DFT results

According to B2GP-PLYP-D3(BJ)//ωB97X-D3(BJ), the gas-phase dissociative electron attachment e⁻ + MoO2Cl(OtBu) → MoOCl(OtBu) + O⁻ (remark: not checked against measurements) has a thermochemical threshold at 0 K of 5.30 eV.
According to PBE0-D3(BJ)//ωB97X-D3(BJ), the gas-phase dissociative ionization e⁻ + Ru(CO)(PH3) → Ru(CO) + PH3⁺ + 2 e⁻ (remark: not checked against measurements; a ground state's spin is unsure) has a thermochemical threshold at 0 K of 11.07 eV.
At the PBE0-D3(BJ)//ωB97X-D3(BJ) level, the gas-phase ion-pair formation e⁻ + SiMe(NH2)2 → SiMe(NH2)⁺ + NH2⁻ + e⁻ (remark: not checked against measurements) shows a thermochemical threshold at 0 K of 10.09 eV.
According to PBE0-D3(BJ)//ωB97X-D3(BJ), the gas-phase DEA pathway of CoCl2(PH3) with CoCl2⁻ as the ionic fragment and PH3 as the neutral fragment (remark: not checked against measurements) has a thermochemical threshold at 0 K of -1.67 eV.
At the PBE0-D3(BJ)//ωB97X-D3(BJ) level, the gas-phase DEA pathway of RuH(CO)2 with RuH(CO)⁻ as the ionic fragment and CO as the neutral fragment (remark: not checked against measurements; a ground state's spin is unsure) shows a thermochemical threshold at 0 K of 0.91 eV.
At the PBE0-D3(BJ)//ωB97X-D3(BJ) level, the gas-phase dissociative ionization e⁻ + SO2F2 → SO2F + F⁺ + 2 e⁻ (remark: not checked against measurements) shows a thermochemical threshold at 0 K of 21.80 eV.
At the ωB97M-V//ωB97X-D3(BJ) level, the gas-phase dissociative ionization e⁻ + HfClBr → HfBr + Cl⁺ + 2 e⁻ (remark: not checked against measurements; spin-contaminated) shows a thermochemical threshold at 0 K of 18.29 eV.
At the ωB97M-V//ωB97X-D3(BJ) level, the reaction NbOCl3(g) + e⁻ → NbCl3⁺(g) + O(g) + 2e⁻ (remark: not checked against measurements) shows a thermochemical threshold at 0 K of 15.40 eV.
According to B2GP-PLYP-D3(BJ)//ωB97X-D3(BJ), the reaction ZnHI(g) + e⁻ → ZnI⁺(g) + H(g) + 2e⁻ (remark: not checked against measurements) has a thermochemical threshold at 0 K of 11.40 eV.
According to CCSD(T)//ωB97X-D3(BJ), the gas-phase dissociative ionization e⁻ + Ti(NH2)(NMe2) → Ti(NMe2)⁺ + NH2 + 2 e⁻ (remark: not checked against measurements; a structure keeps a stray imaginary mode) has a thermochemical threshold at 0 K of 10.16 eV.
At the ωB97M-V//ωB97X-D3(BJ) level, the gas-phase dissociative ionization e⁻ + SiMeF → SiF + CH3⁺ + 2 e⁻ (remark: not checked against measurements) shows a thermochemical threshold at 0 K of 13.02 eV.
According to ωB97M-V//ωB97X-D3(BJ), electron-induced dipolar dissociation (DD) of an isolated PCl molecule into P⁺ and Cl⁻ (remark: not checked against measurements) has a thermochemical threshold at 0 K of 10.10 eV.
According to r²SCAN-D4//ωB97X-D3(BJ), dissociative ionization of gaseous TaF5(PH3) by electron impact to give TaF5 + PH3⁺ + 2 e⁻ (remark: not checked against measurements) has a thermochemical threshold at 0 K of 10.23 eV.
According to PBE0-D3(BJ)//ωB97X-D3(BJ), the gas-phase DEA pathway of Ir(SiH3)(CO)4 with Ir(SiH3)(CO)3⁻ as the ionic fragment and CO as the neutral fragment (remark: not checked against measurements) has a thermochemical threshold at 0 K of -0.73 eV.
According to ωB97M-V//ωB97X-D3(BJ), the gas-phase dissociative electron attachment e⁻ + MoSF2 → MoF2 + S⁻ (remark: not checked against measurements) has a thermochemical threshold at 0 K of 2.38 eV.
According to CCSD(T)//ωB97X-D3(BJ), the gas-phase dissociative ionization e⁻ + Te(vinyl)2 → Te(vinyl)⁺ + C2H3 + 2 e⁻ (remark: not checked against measurements) has a thermochemical threshold at 0 K of 10.87 eV.
According to PBE0-D3(BJ)//ωB97X-D3(BJ), the gas-phase dissociative ionization e⁻ + AuS → Au + S⁺ + 2 e⁻ (remark: not checked against measurements; includes a large, rough spin-orbit shift) has a thermochemical threshold at 0 K of 13.15 eV.
At the B2GP-PLYP-D3(BJ)//ωB97X-D3(BJ) level, the pyridine-loss channel leading to SnF4⁻ in gas-phase DEA to SnF4·py (py: pyridine) (remark: not checked against measurements) shows a thermochemical threshold at 0 K of -1.11 eV.
At the ωB97M-V//ωB97X-D3(BJ) level, the reaction RuO2F2(g) + e⁻ → RuO2F⁺(g) + F(g) + 2e⁻ (remark: not checked against measurements; the double hybrid and the other functionals disagree; a ground state's spin is unsure) shows a thermochemical threshold at 0 K of 14.03 eV.
At the PBE0-D3(BJ)//ωB97X-D3(BJ) level, the gas-phase dissociative electron attachment e⁻ + ZnMe(NHMe) → Zn(NHMe)⁻ + CH3 (remark: not checked against measurements) shows a thermochemical threshold at 0 K of 1.96 eV.
At the CCSD(T)//ωB97X-D3(BJ) level, the gas-phase dissociative electron attachment e⁻ + ZrCl(OMe) → Zr(OMe) + Cl⁻ (remark: not checked against measurements; a ground state's spin is unsure) shows a thermochemical threshold at 0 K of 1.46 eV.
According to PBE0-D3(BJ)//ωB97X-D3(BJ), dissociative electron ionisation of an isolated NHBr molecule giving neutral NH, Br⁺ and 2 outgoing electrons (remark: not checked against measurements) has a thermochemical threshold at 0 K of 13.99 eV.
At the CCSD(T)//ωB97X-D3(BJ) level, the electron-attachment-induced cleavage of vapor-phase C2F3Br into neutral CFBrCF and the atomic fluorine anion (parent molecule: bromotrifluoroethylene) (remark: not checked against measurements) shows a thermochemical threshold at 0 K of 2.04 eV.
At the r²SCAN-D4//ωB97X-D3(BJ) level, the gas-phase dissociative ionization e⁻ + B(CH2SiMe3)Cl2 → B(CH2SiMe3)Cl⁺ + Cl + 2 e⁻ (remark: not checked against measurements) shows a thermochemical threshold at 0 K of 11.23 eV.